## KNaMnH6 (space group I-4m2)
HSE06 results
maximum local spin moment: 3.231 Bohr magnetons

## FePdSe4 (space group C2/m), UUD spin structure
LDA results
maximum local spin moment: 1.211 Bohr magnetons

## paramontroseite vanadium(IV) oxide (space group Pnma), (010) in-plane biaxial strain of -2.4%, no out-of-plane cell relaxation
HSE06 results
maximum local spin moment: 0.805 Bohr magnetons

## Ba3Ce4O9 (space group R3)
HSE06 results
maximum local spin moment: 0.957 Bohr magnetons

## Ru2Ir9Co (space group P4/mmm), +1.2% biaxial strain in the (001) plane
MS1 results
remark: doubtful
maximum local spin moment: 1.757 Bohr magnetons

## Mg2MnTeO6 (space group P1), spins up-up-down
r2SCAN results
maximum local spin moment: 4.477 Bohr magnetons
energy relative to the solution from a ferromagnetic initial guess: -11.66 meV per Mn atom

## GdLiS2 (space group R-3m)
PBEsol results
maximum local spin moment: 6.774 Bohr magnetons

## VTi3S4Te4 (space group P3m1), lattice parameters set to VSn3S4Te4 values
HSE06 results
maximum local spin moment: 1.958 Bohr magnetons

## FeIr2Zn (space group R-3m), tetrahedral spin order
LDA results
maximum local spin moment: 2.099 Bohr magnetons

## Mn3AsCl2Br (space group Pm), (010) in-plane biaxial strain of -1.5%, no out-of-plane cell relaxation
HSE06 results
maximum local spin moment: 4.542 Bohr magnetons

## TbNiBi (space group F-43m)
LDA+U results
maximum local spin moment: 5.941 Bohr magnetons

## CrNi3Al2 (space group Cmmm), UUD spin structure
OFR2 results
maximum local spin moment: 2.773 Bohr magnetons